DFT results

Task: estimate the r²SCAN shifted to the HSE06 gap result for chalcopyrite-type CuPN$_2$.
Answer: refractive index at long wavelengths 2.32, electronic permittivity 5.37, refractive index at 589 nm 2.38, birefringence at long wavelengths 0.019, birefringence at 589 nm 0.022 and Abbe number 28

Task: estimate the r²SCAN+U shifted to the HSE06 gap result for BiMnWO$_6$ (Cc, #9).
Answer: refractive index at long wavelengths 2.30, electronic permittivity 5.30, refractive index at 589 nm 2.41, birefringence at long wavelengths 0.110, birefringence at 589 nm 0.127 and onset of direct absorption at 1 per μm 2.86 eV